First-principles data

Q: What does HISS give for an O vacancy near the interface of nitrided SiO2 on the polar faces of 4H-SiC (5.5 Å into the amorphous SiO2 from interface 1, the Si face, (0001), of 4H-SiC against nitrided SiO2, at a site bonded to 2 Si) (remark: one site in one model; shallow levels aren't counted)?
A: The equilibrium defect charge at E_F − E_V = 0, referenced to the 4H-SiC valence band is 2 e and the stable charge state at the CBM of 4H-SiC is 0.00 e.